First-principles data

At the B1WC level, Mg6SeSTe4 (Cm) (remark: doubtful: it includes the strain energy of another functional's geometry) shows an energy of mixing from Mg3STe2 and Mg3SeTe2 in the Imm2 structure of 0.397 meV/atom.